{"formula": "Ru3V", "sg": "I4/mmm", "xc": "r2SCAN", "ΔHf [eV per atom]": -0.07}
{"formula": "BiLaO6Zn2", "sg": "R-3", "case": "sheared by +1.8% between the [11-20] and [1-100] axes", "xc": "GW (G0W0@r²SCAN)", "calculated bandgap energy [eV]": 3.68}
{"formula": "Ir6TaW", "sg": "P-6m2", "case": "ε_biax = -1% in the (0001) plane", "xc": "BEEF-vdW", "density of states within about 0.2 eV of the Fermi energy [states/eV per atom]": 0.510, "E(ε) − E(0) [meV atom⁻¹]": 6.712, "average in-plane normal stress (+ tensile, − compressive) [GPa]": -7.004}
{"formula": "Hg3Se2Te2Zn", "sg": "Cmm2", "xc": "B1WC", "remark": "doubtful: the k-mesh, or the interpolation on it, may be too coarse", "calculated minimum direct energy gap [eV]": 0.414}